Computed values

According to PET-MAD-S 1.6 (machine-learned potential), Sn3GeC2Pb2 in R3m (remark: doubtful: the cell and its end members may not have kept one structure) has an energy of mixing from Sn3Ge3Pb2 and Sn3C3Pb2 in the R3m structure of 168.4 meV/atom.